| crystal | space group | theory | result | experiment |
|---|---|---|---|---|
| caustic soda (NaOH) | Cmc2₁, #36 | r²SCAN+rVV10 | density 2.31 g/cm³; energy above competing phases -142 meV/atom | NaOH (Cmcm): density 2.03 g/cm³ |
| Pd₂PtSc₃Sm₃ | P6̄2m, #189 | BEEF-vdW | density 7.67 g/cm³; states at Fermi level 1.30 per eV per atom | - |
| BaPd₃ | Pm3̄m, #221 | PBE | density 9.27 g/cm³; energy above competing phases 226 meV/atom; cohesive energy 3.51 eV/atom; states at Fermi level 0.59 per eV per atom | - |
| HgMg₂ | Pnma, #62 | r2SCAN | density 6.60 g/cm³; energy above competing phases -12 meV/atom; cohesive energy 1.52 eV/atom; states at Fermi level 0.34 per eV per atom | - |
| Cl₆CoCuTl₂ | C2/m, #12 | r²SCAN+rVV10 | density 5.40 g/cm³; cohesive energy 3.21 eV/atom | - |
| β-AlGaO₃ | - | r²SCAN+rVV10 | density 4.83 g/cm³; cohesive energy 5.79 eV/atom | - |
| BiF₈Tl | P2₁, #4 | r²SCAN+rVV10 | density 5.42 g/cm³; energy above competing phases 39 meV/atom; cohesive energy 3.17 eV/atom | - |
| hcp hafnium metal | P6₃/mmc, #194 | r2SCAN | density 13.26 g/cm³; energy above competing phases 0 meV/atom; cohesive energy 6.36 eV/atom; states at Fermi level 0.62 per eV per atom | density 13.31 g/cm³ (α, hexagonal, 293 K), cohesive energy 6.44 eV per atom (0 K) |